[optB86b-vdW] Cs (space group Im3̄m, cubic) (remark: from a calculation that gave no moduli): elastic constant C11 = 2.5 GPa, elastic constant C12 = 2.1 GPa, elastic constant C13 = 2.1 GPa, elastic constant C33 = 2.5 GPa, elastic constant C44 = 1.6 GPa, elastic constant C66 = 1.6 GPa; vs expt.: C11 2.47 GPa (bcc), C12 2.06 GPa (cubic, single crystal, 78 K), C44 1.48 GPa (bcc, single crystal, 78 K)
[r2SCAN meta-GGA] Ca₃Ir₄Si₄ (space group I4̄3m, cubic): quadrupole coupling size (Ir) = 141 MHz, highest NQR line (Ir) = 70.5 MHz
[G₀W₀@HSE06] Ba₂ZnV₂O₈ (space group P2₁/c, monoclinic), on the r2SCAN structure: calculated least direct gap = 6.10 eV
[r2SCAN+U shifted to the HSE06 gap] SrGaMoO5 (space group C2/c): direct absorption at 589 nm = 9.1 per μm